HSE run on hexagonal La2O3, Al replacing La adjacent to the O vacancy, charge -1, spin 1/2, on the O site with 4 La at a mean 2.39 Å, about Cs symmetry, nucleus: La with 6 O at 2.35 to 2.86 Å, 3.83 Å from the atom with the most spin (remark: hardly checked against measurements for such a metal; the orbital term is left out, and may be large; the isotropic part lacks core polarization) finished: smallest-magnitude principal value of the ¹³⁹La hyperfine tensor = 117 MHz, intermediate-magnitude principal value of the ¹³⁹La hyperfine tensor = 126 MHz, largest-magnitude principal value of the ¹³⁹La hyperfine tensor = 139 MHz